When an N dangling bond backed by two Ga and one Al, with the N replaced by Se, near the Si3N4/polar Al0.25Ga0.75N interfaces (in the Al0.25Ga0.75N, 1.1 Å away from interface 2 with Si3N4, nitrogen face (000-1)) is calculated with r2SCAN (remark: one site in one model; includes a wider rearrangement of the stack; not checked against measurements), the passivation reaction energy (negative if exothermic) exchanging atoms with trigonal Se and N2 molecules (Fermi level at mid-gap of Al0.25Ga0.75N) is -2.22 eV.

When an O atom (neighbours Ga at 1.86 Å (which has 4 O), In at 2.17 Å (5 O), In at 2.22 Å (7 O), In at 2.41 Å (7 O)) in amorphous ternary oxide containing indium and gallium in a mole ratio of 2 to 1 (defect-free, melt-quenched sample 4, broadened by 1 eV, energy scale aligned to the experimental peak of ZnO) is calculated with r2SCAN with a full core hole (remark: such values missed their lab check; a learned potential made the glass), the O K-edge absorption onset at a cross section of 0.25 Mb is 532.08 eV, the center of gravity of the O K-edge absorption from 528 to 548 eV is 538.38 eV, the O K-edge NEXAFS peak position (1st of 2) is 533.5 eV and the energy of the 2nd of 2 peaks in the O K-edge XANES is 538.4 eV.

We ran r2SCAN on Al on Hf's site in HfO2 [Pca21] (net spin 2 μB at charge +1 and 1 μB at charge 0) (remark: the same atoms are lower as another defect; one charge would lose its carrier to a band; from an extrapolated curve; such values missed their lab check) and found that its E(q = +1, Req of q = 0) − E(q = +1, Req of q = +1) is 0.73 eV and its SHR in charge state +1, from the geometry of charge state 0 is 25.

When Hf diffusion along the coincident-site Ru(0001)/TiN(111) heterointerface (Ti-terminated TiN) (16:13 surface unit cells, twist angle 13.9°, in-plane strain in TiN of 0.3% and 0.3%) is calculated with r2SCAN (remark: this method missed its lab check; an idealized interface), the Ea along [2-1-10], with any defect formation energy included is 4.01 eV, the Ea along [01-10], with any defect formation energy included is 4.01 eV, the activation energy in the easiest direction minus the bulk value is -0.85 eV and the minimum Qgb plus segregation energy, relative to lattice diffusion is -1.15 eV.